Crystal & Space group & System & Method & Result \\
\hline
AlB2-type CrB2 & P6/mmm & Sn substituting for Cr, 12.5% Sn & r²SCAN & lattice constant a 2.998 angstrom; lattice constant c 3.199 angstrom; average bond length at the dopant site (12 nearest neighbors) 2.437 angstrom; per-atom volume change ΔV/V$_{0}$ 5.891 % \\
Ca$_{3}$MgO$_{8}$ & R$\bar{3}$ & - & HSE06 & calculated bandgap energy 5.60 eV \\